Crystal  Space group  Method  Formation energy [eV per atom]
Cs4BiH  C2/c  r2SCAN+rVV10  -0.41